Computed values

CdHgMg3Se5 in Cm was studied in r2SCAN50, where its computed band gap equals 3.78 eV.
Within r²SCAN, the (110) surface of Zr4CoPd in P4/mcc (9.1 Å film) is found to have a surface energy of 1.61 J/m^2.
A (001) slab of ZrNiGe in Pnma (3.6 Å film) was studied in DFT-LDA, where its work function equals 3.78 eV.
Within HSE, a (010) slab of Ba2PtPd in P2_1/m (4.6 Å film) (remark: doubtful: it includes the strain energy of another functional's geometry) is found to have a surface energy of 0.44 J/m^2.
Mo substituting for V in Hf2Nb2VC5 in R3m (1 in 4) was studied in SCAN+rVV10 (remark: doubtful: it includes the strain energy of another functional's geometry), where its substitutional energy equals 0.85 eV.
P substituting for O (3-fold site) in a sheet of PdSeO3 (1 in 18) was studied in GGA-PBEsol, where its total magnetic moment per cell equals 1 μ_B and its maximum local spin moment equals 0.149 μ_B.
Within SevenNet-l3i5 (machine-learned potential), Rh3Cu3Ni2 in Amm2 is found to have an incompressibility of 186 GPa.
Ca10N4Se3S in P1 was studied in vdW-DF3-opt2, where its ΔHf equals -1.46 eV/atom.
MoNi5 in Cmmm was studied in GGA-PBEsol (remark: without LO-TO splitting), where its top zone-centre optical mode equals 274 cm-1.
A (11-20) slab of Al5P2Sb3 in R3m (8.3 Å film) was studied in HSE03 (remark: doubtful: it includes the strain energy of another functional's geometry), where its surface energy equals 0.58 J/m^2.
An atomically thin sheet of PuOI in P4/nmm (2 layers) was studied in DFT-LDA (remark: doubtful), where its density of states within about 0.2 eV of the Fermi energy equals 2.075 states/eV per atom and its electron spin polarization in an energy window around EF equals 100 %.
Within r2SCAN+SOC, arsenic at the tin position (next to 2 Ge and 2 Si) in Sn2Ge5Si in Pm (12.5% As) is found to have a density of states within about 0.4 eV of the Fermi energy of 0.173 states/eV per atom.
An atomically thin sheet of sodium hexachlorozirconate (Na2ZrCl6) in R-3 (2 layers) was studied in HSE06+D3(BJ) (remark: doubtful: the result may have an error that comes from the set-up or the analysis), where its electron band mass equals 2.57 m₀.
Within GGA-PBEsol, RuCu3Ni5 in Imm2 is found to have an enthalpy of mixing ΔH_mix from the I4/mmm end members RuNi8 and RuCu8 of 24.20 meV/atom, an isotropic Poisson ratio (VRH) of 0.323, a longitudinal sound speed in the polycrystalline material of 5.792 km/s, a polycrystalline transverse sound velocity of 2.959 km/s and a ΘD (elastic) of 442.7 K.
Within HSE, a neutral Ta vacancy (next to 4 Rh and 4 Ta) in Ta5Rh in Cmmm (36-atom cell, Ta-rich) (remark: doubtful: it includes the strain energy of another functional's geometry) is found to have a formation energy of 3.42 eV.
Within HSE, gold at the germanium position in germanium diiodide (GeI2) in P6_3mc (1 in 8) (remark: doubtful: it includes the strain energy of another functional's geometry) is found to have a substitutional energy of 1.27 eV.